Calculated properties

Na2CeMgSe4 (P2/m) was studied in r²SCAN+rVV10 shifted to the HSE06 gap, where its refractive index n (λ → ∞) equals 2.50, its ε∞ equals 6.26, its n(589 nm) equals 3.16, its optical birefringence (λ → ∞) equals 0.261, its refractive-index anisotropy at 589 nm equals 0.686 and its direct absorption edge (α = 1 μm⁻¹) equals 2.00 eV.

FrCmS2 (R-3m, rhombohedral) was studied in r²SCAN+rVV10, where its EFG Vzz (Fr) equals -41.9 ×10²¹ V/m², its quadrupole asymmetry parameter for francium equals 0.00, its EFG Vzz (S) equals -0.136 ×10²¹ V/m², its quadrupole asymmetry parameter for sulfur equals 0.20, its S quadrupolar coupling constant CQ (absolute value) equals 0.229 MHz and its highest pure quadrupole resonance frequency of sulfur equals 0.115 MHz.

VWB2 (Amm2) was studied in r2SCAN meta-GGA, where its calculated band gap Eg equals 0.0 eV.

bismuth antimonide (BiSb2) (P-3m1, trigonal) was studied in r²SCAN+rVV10, where its D(EF) equals 0.089 per eV per atom.

Within r²SCAN+SOC, calcium nickel oxide (CaNiO3) (P63mc, hexagonal) is found to have a spin splitting ΔEVB of 0.00 meV and a conduction band spin-splitting energy of 0.00 meV.

Within r2SCAN meta-GGA, Am2AlH7 (C2/c) is found to have a n(H 1s) per atom summed over filled states of 1.1 and an occupied H 1s band center relative to the valence band maximum of -5.26 eV.

Within r2SCAN meta-GGA, the Ti-W-Ir compound Ti4WIr5 (P4/mmm, tetragonal) is found to have a CIELAB lightness L* of 80, an a* coordinate in CIELAB color space of -2, a CIE b* of -1 and a chroma (C*ab) of 2.

Within r2SCAN meta-GGA, the Ta-V-Mo compound TaV2Mo3 (P4/mmm, tetragonal) is found to have an interband contribution to ε2 at 3 eV of 22 and an interband contribution to ε2 at 5 eV of 15.

Within r2SCAN meta-GGA, palladium iridium telluride (Pd2IrTe2) (Ibam, orthorhombic) is found to have a PDOS(EF) of palladium 4d orbitals per eV per atom of Pd of 0.24, a PDOS(EF) of iridium 5d orbitals per eV per atom of Ir of 0.35, a PDOS(EF) of tellurium 5s orbitals per eV per atom of Te of 0.018 and a PDOS(EF) of tellurium 5p orbitals per eV per atom of Te of 0.26.

DyNi4As2 (P42/mnm) was studied in r2SCAN meta-GGA, where its EFG Vzz (Ni) equals -1.62 ×10²¹ V/m², its quadrupole asymmetry parameter for nickel equals 0.03, its Ni quadrupolar coupling constant CQ (absolute value) equals 6.34 MHz, its highest pure quadrupole resonance frequency of nickel equals 3.17 MHz, its EFG Vzz (As) equals 6.95 ×10²¹ V/m² and its quadrupole asymmetry parameter for arsenic equals 0.76.

lutetium silver scandium oxide (LuAg2ScO4) (P-3m1, trigonal) was studied in r2SCAN meta-GGA, where its EFG Vzz (Sc) equals 4.73 ×10²¹ V/m², its quadrupole asymmetry parameter for scandium equals 0.00, its Sc quadrupolar coupling constant CQ (absolute value) equals 25.2 MHz and its highest pure quadrupole resonance frequency of scandium equals 5.39 MHz.

Cs2Sr3I8 (C2/m) was studied in r²SCAN+rVV10, where its mean net atomic charge of Cs from Bader analysis equals 0.84 e, its mean net atomic charge of Sr from Bader analysis equals 1.55 e and its mean net atomic charge of I from Bader analysis equals -0.79 e.

Within r2SCAN meta-GGA, the Mn-Ga compound Mn6Ga29 (P-1, triclinic) is found to have a C11 of 152 GPa, a C12 of 45.6 GPa, a C13 of 39.0 GPa, a C22 of 130 GPa, a C23 of 46.1 GPa and a C33 of 152 GPa.

RbZnSO4Cl (P21/c, monoclinic) was studied in r2SCAN meta-GGA, where its electron effective mass me* at 7° to [10−1] equals 0.49 m_e, its electron effective mass me* along the b direction equals 0.51 m_e and its [101]-direction electron mass equals 0.59 m_e.

strontium germanide (Sr5Ge2) (C2/c, monoclinic) was studied in r2SCAN meta-GGA, where its C11 equals 40.3 GPa, its C12 equals 16.7 GPa, its C13 equals 13.7 GPa, its C22 equals 36.1 GPa, its C23 equals 17.2 GPa and its C33 equals 37.5 GPa.

Within r²SCAN+U, K2CeMnO4 (P2/m) is found to have an electron effective mass me* along the b direction of 9.5 m_e.

the Ti-Pd-Au compound Ti2Pd3Au2 (C2/m, monoclinic) was studied in r2SCAN meta-GGA, where its PDOS(EF) of titanium 3d orbitals per eV per atom of Ti equals 1.37, its PDOS(EF) of palladium 4d orbitals per eV per atom of Pd equals 0.24 and its PDOS(EF) of gold 5d orbitals per eV per atom of Au equals 0.11.

Within r2SCAN meta-GGA, Ta6CrRu5 (Cmmm) is found to have an EFG Vzz (Cr) of 0.21 ×10²¹ V/m², a quadrupole asymmetry parameter for chromium of 0.28, a Cr quadrupolar coupling constant CQ (absolute value) of 0.778 MHz and a highest pure quadrupole resonance frequency of chromium of 0.394 MHz.

Within r2SCAN meta-GGA, titanium oxide (Ti5O) (C2/c, monoclinic) is found to have a cell volume per atom of 15 Å³/atom.

barium yttrium neptunium oxide (Ba3Y2NpO9) (Immm, orthorhombic) was studied in r²SCAN+U, where its Np spin moment magnitude (with SOC) equals 0.97 Bohr magnetons.

SrB2S4 (Cccm, orthorhombic) was studied in r2SCAN meta-GGA, where its convex hull distance ΔE_hull equals 0.0 meV/atom, its cohesive energy Ec equals 4.81 eV per atom and its mass per unit volume equals 2.87 g/cm3.

Within r2SCAN meta-GGA, yttrium gold antimonide (YAu2Sb) (R3m, rhombohedral) is found to have a cell volume per atom of 24 Å³/atom.

Within r2SCAN meta-GGA, the Sc-Mg-Cu compound ScMgCu10 (Pmmm, orthorhombic) is found to have an interband contribution to ε2 at 3 eV of 9.2 and an interband contribution to ε2 at 5 eV of 4.7.

Within r2SCAN meta-GGA, Na3SbO(PO4)2 (P212121) is found to have a formation energy per atom of -2.2 eV per atom.